DFT results

* ZrCoNiAl (space group #216): r²SCAN crystal density 6.89 g/cc, E_compound − E_competing phases 1 meV/atom, cohesive energy per atom 5.24 eV atom⁻¹, DOS(E_F) 0.18 per eV per atom
* Li2HgGeSe4 (space group #33): r2SCAN+rVV10 crystal density 5.08 g/cc, E_compound − E_competing phases -3 meV/atom, cohesive energy per atom 3.10 eV atom⁻¹; vs lab value: Li2HgGeSe4 (orthorhombic, Pmn21): density = 5.119 g/cm³ (calculated from X-ray cell)
* CsRu2As2 (space group #139): r²SCAN crystal density 6.61 g/cc, E_compound − E_competing phases -77 meV/atom, cohesive energy per atom 4.30 eV atom⁻¹, DOS(E_F) 0.56 per eV per atom
* K4Be3O5 (space group #15): r²SCAN crystal density 2.49 g/cc, E_compound − E_competing phases -24 meV/atom, cohesive energy per atom 4.62 eV atom⁻¹
* tantalum carbide (space group #194): r²SCAN crystal density 13.68 g/cc, cohesive energy per atom 8.13 eV atom⁻¹, DOS(E_F) 0.338 per eV per atom; vs lab value: TaC (Fm-3m): cohesive energy = 391 kcal/mol; TaC (fcc, Fm-3m): density = 14.5 g/cm³
* NaGaSi (space group #194): PBEsol crystal density 3.00 g/cc
* Fe4CoAs2Se2 (space group Cm): r²SCAN crystal density 6.67 g/cc, cohesive energy per atom 3.94 eV atom⁻¹, DOS(E_F) 0.209 per eV per atom
* Li5Ru4O12 (space group P2/m): r²SCAN crystal density 4.77 g/cc, E_compound − E_competing phases 41 meV/atom, cohesive energy per atom 4.72 eV atom⁻¹
* NdB3C3 (space group #223): r²SCAN crystal density 6.08 g/cc, E_compound − E_competing phases 328 meV/atom
* strontium zinc oxide (space group #123): r²SCAN crystal density 5.57 g/cc, E_compound − E_competing phases 164 meV/atom, cohesive energy per atom 4.38 eV atom⁻¹
* Ti2BO (space group #166): r²SCAN crystal density 4.99 g/cc, E_compound − E_competing phases 55 meV/atom, cohesive energy per atom 6.41 eV atom⁻¹, DOS(E_F) 0.26 per eV per atom
* Ti2SnSb3 (space group #42): r²SCAN crystal density 7.39 g/cc, E_compound − E_competing phases 34 meV/atom, cohesive energy per atom 3.74 eV atom⁻¹, DOS(E_F) 0.58 per eV per atom
* W3Tc7CoSi5 (space group R3m): r²SCAN crystal density 11.06 g/cc, E_compound − E_competing phases 73 meV/atom, cohesive energy per atom 6.29 eV atom⁻¹, DOS(E_F) 0.35 per eV per atom
* InAlP2 (space group #122): r²SCAN crystal density 3.69 g/cc, cohesive energy per atom 3.75 eV atom⁻¹
* NaGdPd14S16 (space group #5): r²SCAN crystal density 6.33 g/cc, E_compound − E_competing phases 63 meV/atom, cohesive energy per atom 4.04 eV atom⁻¹
* CaV3O6 (space group #137): r²SCAN crystal density 4.66 g/cc, E_compound − E_competing phases 37 meV/atom, cohesive energy per atom 6.12 eV atom⁻¹, DOS(E_F) 0.34 per eV per atom
* vulcanite copper monotelluride: r2SCAN+D4 crystal density 6.95 g/cc, E_compound − E_competing phases 9 meV/atom, DOS(E_F) 0.36 per eV per atom; vs lab value: density = 7.09 g/cm³ (orthorhombic, 298 K)
* Sc3RhS6 (space group Fdd2): r2SCAN+rVV10 crystal density 3.58 g/cc, E_compound − E_competing phases 63 meV/atom, cohesive energy per atom 5.45 eV atom⁻¹
* Hf2TiO3N2 (space group Cmc21): r²SCAN crystal density 7.65 g/cc, E_compound − E_competing phases 85 meV/atom, cohesive energy per atom 7.27 eV atom⁻¹
* BaSrI4 (space group #10): r2SCAN+rVV10 crystal density 4.21 g/cc, E_compound − E_competing phases 65 meV/atom, cohesive energy per atom 3.62 eV atom⁻¹
* Mg7Hg6MoTe13I (space group #146): r2SCAN+rVV10 crystal density 5.62 g/cc, E_compound − E_competing phases 143 meV/atom, cohesive energy per atom 2.53 eV atom⁻¹, DOS(E_F) 0.01 per eV per atom
* Fe2Mo3O12 (space group R-3c): r2SCAN+U crystal density 3.27 g/cc, E_compound − E_competing phases -10 meV/atom
* Cs3VO4 (space group Pnma): r²SCAN crystal density 4.53 g/cc, E_compound − E_competing phases -141 meV/atom, cohesive energy per atom 4.62 eV atom⁻¹
* Mo10As7 (space group Pm): r²SCAN crystal density 8.35 g/cc, E_compound − E_competing phases 149 meV/atom, cohesive energy per atom 4.63 eV atom⁻¹, DOS(E_F) 0.58 per eV per atom
* Hf3B5Bi (space group #164), treated as non-magnetic: r²SCAN crystal density 11.43 g/cc, cohesive energy per atom 6.72 eV atom⁻¹, DOS(E_F) 0.139 per eV per atom
* KZr10O2N9 (space group #160): r²SCAN crystal density 6.72 g/cc, E_compound − E_competing phases 21 meV/atom, cohesive energy per atom 6.92 eV atom⁻¹, DOS(E_F) 0.19 per eV per atom
* Cs3CuWS5 (space group #62): r2SCAN+rVV10 crystal density 4.01 g/cc, E_compound − E_competing phases 72 meV/atom, cohesive energy per atom 4.07 eV atom⁻¹
* TlTaO3 (space group #221): r2SCAN+rVV10 crystal density 10.97 g/cc, cohesive energy per atom 6.29 eV atom⁻¹
* AlRhF6 (space group #225): r²SCAN crystal density 3.79 g/cc, E_compound − E_competing phases 104 meV/atom, cohesive energy per atom 4.52 eV atom⁻¹
* ScSeS (space group #62): r2SCAN+rVV10 crystal density 3.56 g/cc, E_compound − E_competing phases 304 meV/atom, cohesive energy per atom 4.81 eV atom⁻¹, DOS(E_F) 0.31 per eV per atom
* Zr36Au16SiC18P (space group #6): r²SCAN crystal density 9.14 g/cc, cohesive energy per atom 6.40 eV atom⁻¹, DOS(E_F) 0.70 per eV per atom
* MgHg2CdTe4 (space group I-42m): r2SCAN+rVV10 crystal density 6.34 g/cc, E_compound − E_competing phases 11 meV/atom, cohesive energy per atom 2.29 eV atom⁻¹